First-principles data

According to vdW-DF, triclinic YMgZn₁₁ in P1, no. 1 (close pair) (remark: doubtful: it includes the strain energy of another functional's geometry) has an interaction energy of the pair (negative for attraction) of 0.116 eV. At the r2SCAN+SOC level, triclinic Ru₅PdGa₅Pb in P1, no. 1 (far pair) (remark: doubtful: it includes the strain energy of another functional's geometry) shows an interaction energy of the pair (negative for attraction) of -0.057 eV. According to DFT-r2SCAN, monoclinic ScAg₃As₂O₇N in Cm, no. 8 (close pair) (remark: doubtful: the reference from which the result counts may be unsound) has an interaction energy of the pair (negative for attraction) of -0.556 eV. At the DFT-HSE06 level, triclinic Cu₁₀In₅B₅As₂S₁₈ in P1, no. 1 (far pair) (remark: doubtful: it includes the strain energy of another functional's geometry) shows an interaction energy of the pair (negative for attraction) of 0.339 eV.